{"formula": "reaction Ru(tmm)* + O* → Ru* + CH2C(CH2)CH2O* on Ru(10-15)", "case": "tmm: trimethylenemethane", "xc": "RPBE//rev-vdW-DF2", "remark": "this method puts whole depositions too far uphill", "energy of reaction with all species adsorbed separately [eV]": 1.14}
{"formula": "aqueous speciation reaction [PtCl₂(OH)₂(H₂O)₂] + Cl⁻ + H⁺ = [PtCl₃(OH)(H₂O)₂] + H₂O", "xc": "ωB97M-V/SMD//B3LYP-D4 with 12 explicit outer waters plus a DLPNO-CCSD(T) correction found without them", "remark": "not checked against measurements, and ωB97M-V/SMD's mean absolute error on binding constants is 1.8 log units", "log Keq at 25 °C": 6.8}
{"formula": "clean RuAl(110)", "case": "surface Al atom (bonded to 6 Ru and 2 Al, and to F of the adsorbate; level with the adsorbate-free surface's top heavy atom; one of 2 alike) beside reacted F2 (split into 2 × F (on Al and Ru)), surface coverage 1.00 nm⁻²", "xc": "r²SCAN on r²SCAN+rVV10 geometries", "remark": "other products may be lower", "ground-state QTAIM charge of Al [e]": 1.99, "final-state Bader charge of Al, including the core-hole charge [e]": 0.85}
{"formula": "rutile GeO₂", "sg": "#136", "case": "O-site C, isotropic average, with 1e20 neutral defects per cm³", "xc": "PBEsol (partly with r²SCAN force constants) + T-matrix and Boltzmann transport", "remark": "the same calculation in r2SCAN missed its lab check; the change in the bonds probably reaches beyond the atoms calculated", "κ_lat(200 K) [W/(m·K)]": 61.0, "κ_lat(400 K) [W/(m·K)]": 27.9, "κ_lat(600 K) [W/(m·K)]": 18.2}
{"formula": "the aqueous half-reaction [SnF(OH)4(H2O)]⁻ + 2 H⁺ + 2 e⁻ ⇌ [SnF(OH)2]⁻ + 3 H2O", "xc": "ωB97M-V/SMD//B3LYP-D4 with 12 explicit outer waters", "remark": "the method's mean absolute error on like measurements is 0.19 V", "E°_red (vs. SHE) [V]": 0.00}
{"formula": "bare buckled-dimer Ge(100), p(2×2) cell, following bromine adsorption to 4.7 × 10¹⁴ cm⁻²", "case": "periodic surface cell, 1.28 nm² in area", "xc": "r²SCAN+rVV10", "remark": "this method missed its lab check on level shifts", "valence-band maximum (VBM) of the upper half-slab on the absolute vacuum scale [eV]": -5.97, "CBM of the slab's upper half vs. vacuum [eV]": -5.36}
{"formula": "amorphous In-Ga oxide (In:Ga = 1:5)", "case": "Ga atom (bonded to 4 O; 3.40 Å from the defect) at an O vacancy (charge 0; the missing O was bonded to 1 In and 2 Ga; nearest metals In at 1.5 Å, Ga at 1.8 Å, Ga at 2.5 Å, Ga at 3.4 Å and Ga at 3.7 Å)", "xc": "LAK on r²SCAN geometries", "remark": "such values missed their lab check; a learned potential made the glass", "gallium-71 quadrupolar coupling C_Q [MHz]": 16.9}
{"formula": "amorphous Si3N4 with 4.3 NH2 and 4.3 NH per nm²", "case": "methanethiol adsorbed, 1.16 nm² cell, gas at 10 Pa", "xc": "transition-state theory on HSE06-D3(BJ)//r²SCAN+rVV10", "remark": "not checked against measurements; one patch of a glass that a learned potential made; the slab has a lower form", "lg θeq for molecular adsorption at 250 °C, with no reactions considered": -5.6}